Computed values

We ran r2SCAN+rVV10 on tetragonal KGaSiTe4 (P4/nbm) and found that its bulk modulus is 16 GPa.

We ran r2SCAN+rVV10 on cubic ordered Mg0.75Hg0.25Se (P-43m) and found that its bulk modulus is 51 GPa.

We ran HSE06 on orthorhombic Ba3Tb2O4(O2)2 (Cmce) (remark: 4f levels left out) and found that its calculated energy gap is 3.9 eV.

When monoclinic GdAl23ZrSi5O48 (Pm) is calculated with r2SCAN (remark: the magnetic order is undecided), the maximum on-site magnetic moment is 6.80 μ_B, the saturation magnetization is 0.11 T and the energetic preference for ferromagnetism over the lowest-lying alternative ordering is 0.0 meV per magnetic atom.

Measurements on LaCuO2 (delafossite, rhombohedral, R-3m) find a bulk modulus of 154 GPa (powder, high-pressure XRD). When monoclinic LaCuO2 (P2_1/m) is calculated with r2SCAN+U+rVV10, the bulk modulus is 100 GPa.

When TaS (P-6m2) (compare: mixture) is calculated with PBEsol, the volume calculated with the PBEsol functional is 15.00 A^3/atom and the PBEsol formation enthalpy ΔH_f at 0 K is -0.853 eV per atom.

We ran r2SCAN+U+rVV10 on BiCu2O4 (I41/a) and found that its maximum on-site magnetic moment is 0.63 μ_B and its saturation magnetization is 0.00 T.

When monoclinic Ca2FeNbO6 (P2_1/c) is calculated with r2SCAN+U, the volume per atom is 12 A^3/atom.

When a (116) slab of chalcopyrite magnesium silicon phosphide (I-42d) is calculated with r2SCAN, the specific surface energy is 1.1 J m-2.

When cubic Cs4SnF3 (I-43m) is calculated with r2SCAN, the G is 8 GPa and the Young's modulus E is 20 GPa.

When chalcopyrite magnesium silicon arsenide is calculated with r2SCAN, the bulk modulus is 66 GPa.

When Tl2CuVSe4 (C2/c) is calculated with r2SCAN+rVV10, the calculated minimum direct energy gap is 1.11 eV.